Simulation summary

Within HSE06, an O vacancy with 2 H atoms added near the interface between orthorhombic HfO2(100) and amorphous SiO2 (orthorhombic HfO2 side, distance to interface 1 = 0.7 Å) (remark: one site in one model; a lower state of another sort isn't counted; the passivant doesn't stay bonded at the defect; its depth differs with its charge; not checked against measurements) is found to have a binding energy (positive if bound) relative to 2 separate atoms of interstitial H 6.1 Å into the orthorhombic HfO2 (Fermi level at the VBM of orthorhombic HfO2) of 0.14 eV.